We ran r2SCAN meta-GGA on HfZrN2Se in P-6m2 and found that its Debye velocity v_D is 3.40 km s⁻¹, its highest acoustic velocity v_max over all propagation directions is 5.75 km s⁻¹, its minimum acoustic velocity v_min over all propagation directions is 2.82 km s⁻¹, its acoustic impedance Z (polycrystal) is 47.0 MRayl and its minimum lattice thermal conductivity at room temperature (Cahill model) is 0.94 W m⁻¹ K⁻¹.

When trigonal Y₂PI₂ in P3̄m1 is calculated with r2SCAN+rVV10, the net magnetic moment μ is 0.00 μB/atom.